DFT results

PtCu3(100) slab in #139, 7.4 Å thick; rev-vdW-DF2; computed band gap 0.0 eV [experimental value: bulk PtCu3 (disordered fcc (A1), Fm-3m): band gap 0 eV (metallic, no gap)]
KNaCd2Sb2 in P-3m1; PET-OMAD-S (machine-learned potential); elastic constant C44 11.33 GPa; Poisson's ratio (Hill average) 0.263; longitudinal speed of sound in a polycrystal 2.830 km/s; transverse speed of sound in a polycrystal 1.606 km/s; elastic Debye temperature 173.0 K
ordered As2S1.5Te1.5 in #8; HSE06@PBE; computed band gap 0.8 eV
VNiGe in #11; N12; density of states within about 0.2 eV of the Fermi level 0.600 states/eV per atom
AcGaF6 in R-3m, neutral F interstitial, 24-atom cell; revPBE0; computed widest gap near the Fermi level 5.909 eV; computed gap between filled and empty levels 3.078 eV; net spin moment of the cell 1 μB; largest spin moment on one atom 0.579 μB
Sr2AlBiO6 in #14, neutral Bi monovacancy (V_Bi), 40-atom supercell, referenced to the pure elements; r2SCAN+D3(BJ)-ATM (remark: doubtful: it includes the strain energy of another functional's geometry); formation energy 9.3 eV
TiCo6Si6 in P6/mmm; MACE-MPA-0 (machine-learned potential); lowest optical phonon at the zone centre (negative if imaginary) -60.52 cm⁻¹
Sn2O3 in #12, isolated sheet, layer count 2; HISS; computed smallest direct gap 3.106 eV
BaSi2 in #191; r2SCAN; density of states within about 0.4 eV of the Fermi level 0.520 states/eV per atom
Ba2RuO2Se2 in #12, As replacing Se (As_Se), 12.5% As substitution; HSE06 (remark: doubtful: the cells may differ in a second way, such as a distortion that only some of them made, so their differences needn't come from the stated change); computed widest gap near the Fermi level 0.853 eV; computed gap between filled and empty levels 0.853 eV
Hg2SiS4(100) slab in #121, 8.7 Å thick; HSE06; electron affinity 4.1 eV
Mg2ScCd in #139; r2SCAN-L; density of states within about 0.4 eV of the Fermi level 0.531 states/eV per atom